{"compound": "Mg(ClO2)2", "space_group": "Ccce", "method": "r²SCAN, of the electrons alone", "optical birefringence": 0.082, "index of refraction (n)": 1.773}
{"compound": "CsCl-type MgRh", "space_group": "Pm3̄m", "method": "DFT (r2SCAN)", "enthalpy of formation [eV/atom]": -0.47}
{"compound": "AlF3", "space_group": "Fd-3m", "method": "DFT (r2SCAN)", "density [g cm⁻³]": 2.50, "energy relative to competing phases [meV atom⁻¹]": 20, "atomisation energy per atom [eV/atom]": 5.41, "observed": "AlF3 (R-3c): cohesive energy 510 kcal/mol, or 5.53 eV per atom (298 K); AlF3 (trigonal, R-3c): density 3.1 g/cm³"}
{"compound": "tetragonal I₂O₂Re", "space_group": "I4/mmm", "method": "r²SCAN+rVV10", "enthalpy of formation [eV/atom]": -0.96}